{"compound": "iodine loss from adsorbed SiI3CH2CHCH2 (SiI3CH2CHCH2* → SiI2CH2CHCH2* + I*) on the Ni/Si-terminated NiSi(010) slab with bulk axes b < a < c", "method": "rev-vdW-DF2", "d_TS(Si-I), breaking bond [Å]": 2.77, "TS imaginary mode frequency with a frozen slab (absolute value) [1/cm]": 49, "Bader charge on the adsorbate in the transition state (net) [e]": -1.37, "E_ZPE(TS) − E_ZPE(IS) [eV]": -0.02}